Simulation summary

crystal  space group  theory  remark  total magnetic moment per atom [Bohr magnetons per atom]
Be2CO4  I-42d, no. 122  r²SCAN  -  0.00
4H-SrMnO3  P63/mmc  r2SCAN+U  -  0.00
MgZn3S4  C2, no. 5  PBEsol  -  0.00
SrIn2RuO6  R3, no. 146  r²SCAN  the magnetic order is undecided  0.20
Li11MgFe12Se12S12  C2, no. 5  r2SCAN+rVV10  -  0.02
ScC3Bi4  R-3m, no. 166  r2SCAN+rVV10  -  0.00
Mg3Co4Ge3  Cm, no. 8  r²SCAN  the magnetic order is undecided  0.06
Mo2Mn4Zn3Ga2Al2B2  Cmmm, no. 65  r²SCAN  the magnetic order is undecided  0.00
Cr2ZnGe  Pmmn  r²SCAN  -  0.00
SrTeF6  R-3  r²SCAN  -  0.00
Ti6CuGa  Pmm2  r²SCAN  the magnetic order is undecided  0.05
InNbF8  P21212, no. 18  r2SCAN+rVV10  -  0.00
AgInS2  Fd-3m, no. 227  r²SCAN  -  0.00
La4Ni3O8  I4/mmm  r2SCAN+U  -  0.00
In5Si2  P4/mmm, no. 123  r²SCAN  -  0.00
GeIrF8  C2  r2SCAN+rVV10  the magnetic order is undecided  0.00